1. alpha-Sr3(PO4)2 (R-3m): HSE06 hybrid DFT magnetic moment per atom 0.0 μB per atom